- clean (-111) face of HfO2 in the monoclinic phase, Si atom (in C6H16NSi; bonded to 2 H and N, and to O of the surface) of reacted SiH3(NiPr2) (split into C6H16NSi (on O) and H (on Hf)), coverage 0.76 per nm²: HSE06 ΔSCF on r2SCAN+rVV10 geometries (remark: not checked against measurements; other products may be lower) Si 2p3/2 BE shift from the gas-phase SiH3(NiPr2) value for Si with bonds to 3 H and N 0.26 eV